Calculated properties

With TASK, we obtain for an O vacancy with added N near the interface of amorphous Al2O3 on ZnO(11-20) (0.5 Å into the a-Al2O3 from interface 1) (remark: one site in one model; one charge is only metastable; the defect moves or rebonds away from this site; includes a wider rearrangement of the stack; the same calculation in HSE06 missed its lab check) a +5/+3 trap level above the ZnO valence band edge of -1.05 eV and a +4/+3 trap level above the ZnO valence band edge of -2.18 eV.